Calculated properties

DFT (r2SCAN) run on tetragonal BaAu2O4 (space group #88) finished: ion-clamped dielectric constant (r²SCAN) = 5.84
Boltzmann equation in PET-MAD, on a structure that the potential relaxed and DFT didn't run on monoclinic K2Cu2Sn3Se8 (space group #12), temperature: 300 finished: MLIP-BTE fraction of phonon thermal conductivity arising from intermode tunneling at 300 K = 12 %, four-phonon scattering fraction for heat-carrying phonons at 300 K (BTE, MLIP) = 6 %, MLIP-BTE mean free path Λ_50 at 50% thermal conductivity accumulation at 300 K = 21.6 nm
DFT (r2SCAN) run on monoclinic V4MoO13 (space group #6), spin-paired calculation finished: calculated smallest valence-to-conduction band separation at the same k-point = 1.92 eV
r²SCAN+rVV10 run on trigonal thallium hexafluorogermanate (space group #164) finished: magnetic moment = 0.00 Bohr magnetons per atom
DFT (r2SCAN) run on tetragonal Pt4Al5Si3 (space group #121) finished: E_f = -0.84 eV atom⁻¹
DFT (r2SCAN) run on tetragonal Zr3Ge2 (space group #127) finished: V/N = 19.5 Å³ per atom
HSE06 with spin-orbit coupling run on orthorhombic K3Sn3BiAs2 (space group #36) finished: HSE06 band gap including spin-orbit coupling = 0.29 eV, valence-band-edge spin splitting calculated with HSE06 = 191 meV, Rashba parameter at the valence band maximum (HSE06) = 3.21 eV Å, proportion of spin along one axis at the top of the valence band (HSE06 functional) = 100 %, overall uniaxial spin fraction at the valence band maximum in HSE06 = 100 %, spin splitting at the bottom of the conduction band with the HSE06 hybrid functional = 65 meV
r²SCAN+rVV10 run on tetragonal NaCaP (space group #129) finished: V/N = 22.7 Å³ per atom
HSE06+D3 run on CaMgAsI (space group P3m1) finished: E_f = -1.29 eV atom⁻¹
r²SCAN+rVV10 run on orthorhombic Y2CoTe6 (space group #38) finished: width of the hyperbolic energy window = 1.04 eV, CIELAB chroma C*_ab = 8, CIELAB lightness = 68, CIELAB red–green component = 7, yellowness (b*) = -3, smallest principal plasma frequency ħω_p = 0.29 eV
DFT (r2SCAN) run on monoclinic La3ONS2 (space group #12) finished: calculated smallest valence-to-conduction band separation at the same k-point = 2.28 eV
hybrid DFT (HSE06) run on rhombohedral NaGeP (space group #160) finished: calculated band gap = 1.15 eV
DFT (r2SCAN) run on Fe2P-type barium iodide finished: piezoelectric d coefficient for hydrostatic loading = 0.0 pC/N, maximum shear-mode piezoelectric charge coefficient = 69.5 pC/N, max. thickness-shear k² = 26.3 %
hybrid DFT (HSE06) run on CsLi4Cl5 (space group Amm2) finished: calculated band gap = 6.77 eV
r²SCAN+rVV10 run on wurtzite-stannite Cu2CdSiS4 finished: lowest optical phonon frequency at Γ = 50 cm-1, top of the phonon spectrum at Γ with the LO–TO correction applied = 543 cm-1
r²SCAN+rVV10 run on Ca6BiAsN2 (space group P4/mmm) finished: E_hull (compound itself excluded from the hull) = 6 meV/atom
DFT (r2SCAN) run on rhombohedral LiSnSb (space group #160) finished: E_hull (compound itself excluded from the hull) = 56 meV/atom, D(E_F) = 0.14 per eV per atom
DFT (r2SCAN) run on tetragonal ScHfON (space group #123) finished: E_f = -2.45 eV atom⁻¹
hybrid DFT (HSE06) run on trigonal silicon diiodide (space group #164) finished: calculated smallest valence-to-conduction band separation at the same k-point = 2.25 eV
a learned potential, at 300 K with vibrations, on a structure that the potential relaxed and DFT didn't run on thenardite-type cadmium orthosilicate finished: volume at 300 K from a machine-learned potential including vibrational effects = 12.42 Å³ per atom
PBEsol, quasi-harmonic to first order run on hexagonal La3TiBi5 (space group #193) finished: average linear thermal expansion coefficient from 300 to 1000 K calculated with PBEsol = 14.4 10⁻⁶/K, average linear thermal expansion coefficient at 300 K (PBEsol) = 14.2 10⁻⁶/K, Grüneisen γ (PBEsol, 300 K) = 1.80, PBEsol thermal pressure coefficient at 300 K = 2.56 MPa/K
DFT (r2SCAN) run on tetragonal SrAu2Ge2 (space group #129) finished: E_f = -0.51 eV atom⁻¹
DFT (r2SCAN) run on KMgP (space group P4/nmm) finished: V/N = 25.0 Å³ per atom
r²SCAN+rVV10 run on monoclinic Bi3SI3 (space group #11) finished: electron density-of-states effective mass = 0.36 mₑ, minimum directional electron effective mass = 0.14 mₑ, largest principal value of the conduction-band effective mass tensor = 0.98 mₑ, vertical energy gap from the conduction band edge to the next band up = 0.62 eV, hole DOS mass = 1.01 mₑ, m_h* along the lightest direction = 0.50 mₑ